Computed values

## Mg3Zn5O8 in Fmm2, point defect Au_Mg (site 2 of 2), substitution level 1/6
HSE12 results
calculated max. energy gap near E_F: 2.055 eV
calculated E_LUMO − E_HOMO: 2.055 eV
total spin magnetic moment of the cell: 1 Bohr magnetons
highest spin magnetic moment among all atomic sites: 0.524 Bohr magnetons

## WMo3S3Se5 in Pm, point defect Te_Se (site 4 of 5), substitution level 1/10
TASK results
calculated max. energy gap near E_F: 1.046 eV
calculated E_LUMO − E_HOMO: 1.046 eV

## (100) Sr2Pd2Ag surface in P4/mbm, 18.5 Å thick film
WC results
remark: doubtful: it includes the strain energy of another functional's geometry
γ_surf: 0.98 J m-2

## LaScCu2O4 in C2/m
MACE-MPA-0 (machine-learned potential) results
atomic volume: 15.8 Å³ per atom

## Hf5TiN6 in P-6m2
BEEF-vdW results
electronic density of states near the Fermi level (within about 0.4 eV): 0.261 states/eV per atom

## CsRbTe3 in Cmc21, (110) surface, 20.5 Å film
r2SCAN+SOC results
remark: doubtful: it includes the strain energy of another functional's geometry
γ_surf: 0.16 J m-2

## Ag2ZnSiO4 in Pc, point defect Mg_Si, substitution level 1/4
DFT (r2SCAN) results
length of lattice vector a: 5.449 angstrom
b lattice parameter: 5.476 angstrom
unit-cell edge length c: 8.963 angstrom
average bond length at the dopant site (4 nearest neighbors): 1.931 angstrom
volume change per atom: 0.694 %

## Pt2AgAuGa4 in Pm
DFT (PBEsol) results
calculated bandgap: 0.00 eV